| formula | space group | case | functional | E_surf [J/m²] |
|---|---|---|---|---|
| rhombohedral Al2Ni3Mg3 (40-41) | R-3m, rhombohedral | NM calculation | r2SCAN | 1.49 |